{"formula": "TiRuRhIn", "sg": "F-43m, #216", "case": "neutral antisite In on the Ti sublattice, simulation box of 32 atoms", "xc": "r2SCAN+rVV10", "density of states within about 0.4 eV of the Fermi level [states/eV per atom]": 0.190}
{"formula": "AgCu4Zn5", "sg": "P4/mmm, #123", "case": "(110) surface, t_film = 8.1 Å", "xc": "r2SCAN+SOC", "work function [eV]": 4.55}
{"formula": "ordered GaP0.5Sb0.5", "sg": "I-42d, #122", "case": "(110) surface, t_film = 8.2 Å", "xc": "DFT-PBEsol", "surface energy [J/m2]": 0.68}
{"formula": "Ba2Pd6GaAs", "sg": "R-3m", "case": "(11-20) surface, 9.9 Å film", "xc": "DFT-r2SCAN", "mean distance to the nearest neighbour [Å]": 2.610, "distance between the film's outermost nuclei [Å]": 9.093, "shortest distance between two atoms [Å]": 2.414}
{"formula": "Y2PTe", "sg": "R-3m", "case": "(11-20) surface, 8.1 Å film", "xc": "DFT-PBEsol", "surface energy [J/m2]": 1.21}
{"formula": "HfTiCu", "sg": "I4mm, #107", "case": "(110) surface, t_film = 10.7 Å", "xc": "DFT-r2SCAN", "surface energy [J/m2]": 2.11}
{"formula": "Ti4BN2", "sg": "Cmcm, #63", "case": "neutral B vacancy, simulation box of 42 atoms", "xc": "DFT-r2SCAN", "density of states within about 0.4 eV of the Fermi level [states/eV per atom]": 0.461}
{"formula": "Ta3Nb2VC6", "sg": "C2/m, #12", "case": "(010) surface, t_film = 4.7 Å", "xc": "DFT-HSE06", "density of states within about 0.2 eV of the Fermi level [states/eV per atom]": 0.385}